First-principles data

## β-Si3N4(0001) with OH and NH coverages of 6.0 and 6.0 nm⁻², etch step (*N)2(*NH)Si(OH) + H2O(g) → (*N)(*NH)Si(OH)2 + *NH (H2O breaking the Si-N back bond (to *N)), 1.50 nm² cell
transition-state theory on HSE06-D3(BJ)//r2SCAN+rVV10 with a ωB97M-V cluster correction results
remark: r2SCAN+rVV10 missed its lab check on barriers; the surface is metastable, as it has a lower form
log10 of the rate of crossing the barrier in s⁻¹ (from the gas at 1 Torr, per free site, 25 °C): -23.8
log10 of the rate of crossing the barrier in s⁻¹ (from the gas at 1 Torr, per free site, 250 °C): -12.9
log10 of the rate of crossing the barrier in s⁻¹ (from the gas at 1 Torr, per free site, 600 °C): -7.0
log10 of the rate constant of crossing the barrier in s⁻¹ (from the adsorbed state, 25 °C): -21.6
log10 of the rate constant of crossing the barrier in s⁻¹ (from the adsorbed state, 250 °C): -7.1
log10 of the rate constant of crossing the barrier in s⁻¹ (from the adsorbed state, 600 °C): 0.6

## α-cristobalite SiO2(101) with 4.9 single silanols per nm², reaction O-SiH(NMe2)2* + N2O → O-Si(NMe2)2(OH)* + N2 (oxidant's insertion; following O-H* + SiH(NMe2)3 → O-SiH(NMe2)2* + HNMe2; the grafted Si is bonded to one O of the surface), 1.63 nm² cell
transition-state theory on HSE06-D3(BJ)//r2SCAN+rVV10 results
remark: not checked against measurements
log10 of the rate of crossing the barrier in s⁻¹ (from the gas at 1 Torr, per free site, 100 °C): -22.3
log10 of the rate of crossing the barrier in s⁻¹ (from the gas at 1 Torr, per free site, 200 °C): -16.9
log10 of the rate of crossing the barrier in s⁻¹ (from the gas at 1 Torr, per free site, 300 °C): -13.3
log10 of the rate of crossing the barrier in s⁻¹ (from the gas at 1 Torr, per free site, 400 °C): -10.8
log10 of the rate constant of crossing the barrier in s⁻¹ (from the adsorbed state, 100 °C): -16.5
log10 of the rate constant of crossing the barrier in s⁻¹ (from the adsorbed state, 200 °C): -10.3